Simulation summary

Formula & Symmetry & Case & Method & Remark & Result \\
\hline
W3Mo2Ge2Si8 & C2/m & - & DFT (PBEsol) & - & DOS within ~0.4 eV of EF 0.146 states/eV per atom; G_VRH 187.8 GPa; E_VRH 438.2 GPa; VRH Poisson's ratio 0.166; vL (polycrystal) 7.205 km s⁻¹; aggregate shear-wave velocity VS 4.558 km s⁻¹ \\
tetragonal PtPd₈ & I4/mmm & (001) surface, film thickness 5.8 Å & DFT (r2SCAN) & - & average nearest-neighbor distance 2.720 angstrom; geometric slab thickness excluding atomic radii 3.910 angstrom; minimum nearest-neighbour distance 2.702 angstrom \\
cubic HfFePtAl & F4̄3m & zinc replacing aluminum, 1 in every 8 substituted & PBEsol+DMFT & - & maximum long-time d-shell magnetic moment in the paramagnetic phase 1.144 μ_B; largest instantaneous d-shell magnetic moment 1.914 μ_B \\
rhombohedral NaLi₄NBr₂ & R3̄m & (112̄0) surface, film thickness 7.6 Å & MGGAC & - & calculated minimum direct energy gap 2.320 eV \\
triclinic W₄Ru₆NiPt & P1 & - & optB88-vdW & doubtful: it includes the strain energy of another functional's geometry & formation energy 0.1 eV per atom \\
tetragonal MoRh₃Zn₂ & P4/mmm & (110) surface, film thickness 8.0 Å & DFT (PBEsol) & - & surface energy per unit area 2.3 J m⁻² \\
hexagonal TeAsCl & P6₃mc & 2D sheet, 5 monolayers & rVV10 & - & cleavage energy 0.8 J m⁻² \\
monoclinic CsKNH₅ & Cm & - & DFT (r2SCAN) & - & average volume per atom 18 A^3/atom \\
tetragonal Ti₂Al₃ & P4/m & (110) surface, film thickness 8.9 Å & hybrid DFT (HSE06) & - & work function Φ 3.7 eV \\
Y2Pt6Si & C2/m & (100) surface, 9.3 Å film & hybrid DFT (HSE06) & - & calculated electronic band gap 0.0 eV \\
monoclinic In₇GaAsSb₇ & Cm & neutral vacancy on the antimony sublattice (site 6 of 7), supercell of 48 atoms & hybrid DFT (HSE06) & - & calculated energy gap between occupied and unoccupied states 0.000 eV \\
monoclinic Au₈Zn₂Sn & C2/m & (100) surface, film thickness 14.1 Å & hybrid DFT (HSE06) & - & work function Φ 4.6 eV \\